Simulation summary

With r2SCAN+rVV10, we obtain for KVOF3 [No. 8] a magnetization M of 0.00 μB/atom.

With r2SCAN+U, we obtain for MnVO4 [No. 14] a magnetization M of 0.67 μB/atom.

With r2SCAN+rVV10, we obtain for MnTe [No. 93] a magnetization M of 0.00 μB/atom.

With r²SCAN, we obtain for Y3In [No. 221] a magnetization M of 0.44 μB/atom.

Calculations on Li5NiO4 [No. 12] with r²SCAN yield a magnetization M of 0.00 μB/atom.

With r2SCAN+U, we obtain for LiMn2F6 [No. 102] a magnetization M of 0.00 μB/atom.

Calculations on PdPtBr4 [No. 15] with HSE06+D3 yield a magnetization M of 0.00 μB/atom.

With r²SCAN, we obtain for Mg5Ag [P-6m2] a magnetization M of 0.00 μB/atom.

With r2SCAN+U+rVV10, we obtain for CsCr2F6 [No. 74] (remark: the magnetic order is undecided) a magnetization M of 0.78 μB/atom.

With r²SCAN, we obtain for Mg2BN2Cl [C2/m] a magnetization M of 0.00 μB/atom.

Calculations on Ba2TiOF6 [No. 9] with r²SCAN yield a magnetization M of 0.00 μB/atom.

Calculations on Rb2CaMgF6 [Fm-3m] with GGA-PBE yield a magnetization M of 0.00 μB/atom.

Calculations on Cs3V2Cl9 [No. 164] with r2SCAN+rVV10 yield a magnetization M of 0.00 μB/atom.

Calculations on Ca2PtRhO6 [C2/m] with r²SCAN yield a magnetization M of 0.00 μB/atom.

With vdW-DF-cx, we obtain for TlLuSe2 [No. 166] a magnetization M of 0.00 μB/atom.

With r2SCAN+rVV10, we obtain for AgHgSBr [P4/mmm] a magnetization M of 0.00 μB/atom.